First-principles data

Q: What does HSE06+D3 give for a free-standing 2D crystal of C2 F1 K1 O6 Pb2 (space group P6_3/mmc) (2L)?
A: The ionisation energy is 6.16 eV.

Q: What does HSE12s give for the (100) surface of Al2MoO6 (space group P42/mnm) (6.7 Å film)?
A: The ionisation energy is 8.58 eV.

Q: What does DFT (LDA) give for the (110) surface of SiSn (space group I213) (10.1 Å film, hydrogen-capped)?
A: The ionisation energy is 4.62 eV.

Q: What does r2SCAN+D4 give for the (110) facet of K1 Li1 O1 (space group Cmce) (12.8 Å thin film)?
A: The ionisation energy is 2.91 eV.

Q: What does BEEF-vdW give for the (100) facet of F3 In1 Mn1 (space group Ama2) (8.1 Å thin film) (remark: not the ground state)?
A: The ionisation energy is 5.39 eV.

Task: estimate the sX-LDA result for the (110) facet of K3 Sb2 (space group C2/c) (6.4 Å thin film) (remark: doubtful: this k-mesh is coarse for a metal).
Answer: ionisation energy 1.92 eV

Q: What does DFT-HSE06 give for the (010) facet of Mg3 Se2 Te1 (space group Cc) (6.5 Å thin film)?
A: The ionisation energy is 6.35 eV.

Task: estimate the DFT-PBEsol result for the (100) surface of CdHgZnS3 (space group P21) (6.0 Å film).
Answer: ionisation energy 5.84 eV

Q: What does DFT-r2SCAN give for the (10-10) facet of F6 K2 U1 (space group P-62m) (11.3 Å thin film)?
A: The ionisation energy is 3.51 eV.

Q: What does DFT-r2SCAN give for the (010) facet of Bi1 Mo1 O4 (space group Pnc2) (5.4 Å thin film)?
A: The ionisation energy is 4.32 eV.

Q: What does DFT-HSE06 give for a (100) film of Rb2AuCuTe2 (about 8 Å thick (on the ordered crystal's own axes), with Cs for the outermost Rb)?
A: The ionisation energy is 3.71 eV.

Q: What does r2SCAN+rVV10 give for the (010) surface of K2CaSn2S4 (space group C2/m) (8.1 Å film)?
A: The ionisation energy is 4.63 eV.